PBE+SOC predicts that the strontium bismuth silicide SrBiSi2 [#123] (external pressure of 0.5 GPa) has a cell volume per atom of 25 A^3/atom.
DFT (PBEsol) gives the strontium aluminum lead oxide SrAl2PbO6 [#123] (external pressure of 1.5 GPa) an electronic density of states near the Fermi level (within about 0.2 eV) of 0.549 states/eV per atom.
DFT (PBE) gives the Fe-Ni compound Fe5Ni [#65] (shear strain of +2.25% between the [100] and [010] directions) an electronic density of states near the Fermi level (within about 0.2 eV) of 0.946 states/eV per atom, a DOS spin polarization near EF of -42.78 %, a largest single-site spin moment (m_max) of 2.705 μ_B, a strain-induced change in total energy of 1.042 meV/atom and a τ of 1.225 GPa.
PET-OMAD-S (machine-learned potential) gives the lead hafnium tantalum oxide Pb2HfTaO6 [#123] (-0.5% (001) biaxial strain) a cell volume per atom of 13 A^3/atom.